DFT results

compound	space group	functional	result	experimental value
CoMnO(AsO4)	C2/c	r2SCAN+U	ρ 4.76 g/cm³	-
GaSCl	P-42_1m	DFT-PBE	ρ 2.53 g/cm³; energy relative to competing phases 25 meV atom⁻¹; E_coh 3.26 eV atom⁻¹	-
Mo3ReSi8	P4/mmm	DFT-r2SCAN	ρ 7.30 g/cm³; energy relative to competing phases 29 meV atom⁻¹; E_coh 5.57 eV atom⁻¹; D(E_F) 0.22 per eV per atom	-
Be(HCO2)2	I-42d	DFT-PBE	ρ 0.77 g/cm³; energy relative to competing phases 113 meV atom⁻¹; E_coh 5.35 eV atom⁻¹	-
Fe2CoIr	Imm2	r2SCAN+rVV10	ρ 12.13 g/cm³; energy relative to competing phases 57 meV atom⁻¹; E_coh 5.76 eV atom⁻¹; D(E_F) 0.53 per eV per atom	-
Tl2CdGeS4	I-42m	r2SCAN+rVV10	ρ 6.14 g/cm³; energy relative to competing phases -1 meV atom⁻¹; E_coh 3.37 eV atom⁻¹	-
Ba2SiTe4	P2_1/m	r2SCAN+rVV10	ρ 5.20 g/cm³; energy relative to competing phases 3 meV atom⁻¹; E_coh 4.04 eV atom⁻¹	density = 5.22 g/cm³ (monoclinic)
Cs2LiLuF6	Fm-3m	DFT-PBE	ρ 5.26 g/cm³; energy relative to competing phases 19 meV atom⁻¹; E_coh 4.71 eV atom⁻¹	-